Q: What does r²SCAN give for Co$_8$Pt (I4/mmm)?
A: The elongation of the equilibrium crystal shape is 1.041, the Wulff shape flatness is 1, the area fraction of the dominant facet family in the Wulff shape is 46 %, the mean specific surface energy of the Wulff polyhedron is 2.28 J/m^2, the E$_f$ of a 5 nm nanoparticle is 0.188 eV/atom and the Wadell sphericity of the Wulff polyhedron is 0.95.